First-principles data

PtCs₂H₆ in No. 225, p-type carriers by r²SCAN + spin-orbit coupling => thermoelectric power at 300 K and a carrier density of 1e+18 cm⁻³ 719 μV/K, thermoelectric power at 300 K and a carrier density of 1e+19 cm⁻³ 521 μV/K, thermoelectric power at 300 K and a carrier density of 1e+20 cm⁻³ 324 μV/K, thermoelectric power at 300 K and a carrier density of 1e+21 cm⁻³ 140 μV/K